First-principles data

crystal & space group & case & functional & result \\
\hline
Au1 Ni1 Rh1 Ti1 & Pmmm, orthorhombic & 197Au nuclear gamma resonance (NGR) spectrum & DFT-r2SCAN & quadrupole splitting (Au) 1.16 mm/s; field gradient Vzz (Au) 10.8 ×10²¹ V/m²; field gradient's asymmetry (Au) 0.23 \\
F2 O6 Pt1 S2 & P$\bar{3}$, trigonal & - & r2SCAN+rVV10 & rms displacement along one axis at 298 K (Pt) 0.116 Å; rms displacement along one axis at 298 K (S) 0.121 Å; rms displacement along one axis at 298 K (O) 0.151 Å; rms displacement along one axis at 298 K (F) 0.169 Å \\